Simulation summary

orthorhombic Al8Cu4La [Immm], neutral La-on-Al antisite defect (La_Al) (site 2 of 4), supercell size: 26 atoms by DFT-LDA → near-Fermi-level density of states (DOS, window half-width ≈ 0.4 eV) 0.353 states/eV per atom
Cu2NiTi, (001)-oriented film, thickness ≈ 10 Å, indexed as {001} in the underlying tetragonal cell, Al substituted for the outermost Cu by SOGGA → near-Fermi-level density of states (DOS, window half-width ≈ 0.2 eV) 0.471 states/eV per atom